{"formula": "CrSn2", "case": "(0001) film, about 7 Å thick", "xc": "DFT (PBEsol)", "E_vac − EF [eV]": 4.21}
{"formula": "vanadium disulfide", "sg": "P3̄m1, #164", "case": "freestanding sheet, 1L", "xc": "r²SCAN+D3(BJ)", "E_vac − EF [eV]": 5.59}
{"formula": "palladium ditelluride(001) slab", "sg": "Pa3̄, #205", "case": "6.7 Å thick", "xc": "DFT (PBE)", "mean nearest-neighbour distance [Å]": 2.717, "film thickness measured between the outermost atomic centers [Å]": 5.176, "min. internuclear distance [Å]": 2.716}
{"formula": "Si₅C₂Ge₃", "sg": "I4̄m2, #119", "xc": "DFT (PBEsol)", "mean density of states in a window of roughly ±0.2 eV centred on EF [states/eV per atom]": 0.090}
{"formula": "GaAl₂As₃", "sg": "P3m1, #156", "case": "neutral arsenic-site vacancy (next to 1 Al and 3 Ga), periodic cell with 24 atoms", "xc": "DFT (PBE)", "computed HOMO-LUMO gap [eV]": 0.000}
{"formula": "HfSSe", "sg": "C2/m, #12", "case": "freestanding sheet, 2-layer stack", "xc": "HSE06@PBE", "ionisation energy [eV]": 6.31}
{"formula": "La₃TeS₂", "sg": "I4/mmm, #139", "xc": "PET-OMAD-S (machine-learned potential)", "remark": "doubtful: the cell and its end members may not have kept one structure", "excess enthalpy over a mechanical mixture of Fm3̄m LaTe and Fm3̄m LaS [meV atom⁻¹]": 76.80}
{"formula": "Cd2SeTe", "sg": "R3m", "case": "(11-20) surface, 9.1 Å film", "xc": "optB88-vdW", "computed min. direct gap [eV]": 1.382}
{"formula": "silver copper sulfide(010) slab", "sg": "Cmcm, #63", "case": "13.4 Å thick", "xc": "r2SCAN meta-GGA", "γ_surf [J/m2]": 0.44}
{"formula": "CdHgS₂", "sg": "P4̄m2, #115", "case": "zinc on the cadmium site, substituted fraction x = 1/8", "xc": "revPBE+D3(BJ)", "remark": "doubtful: it includes the strain energy of another functional's geometry", "energy of substitution [eV]": -0.33}
{"formula": "rutile germanium dioxide(001) slab", "sg": "P4₂/mnm, #136", "case": "7.3 Å thick", "xc": "DFT (PBE)", "mean nearest-neighbour distance [Å]": 1.858, "film thickness measured between the outermost atomic centers [Å]": 6.189, "min. internuclear distance [Å]": 1.820}
{"formula": "YScN₂", "sg": "C2/m, #12", "xc": "MACE-MPA-0 (machine-learned potential)", "remark": "without LO-TO splitting", "highest Γ-point phonon frequency [cm-1]": 611}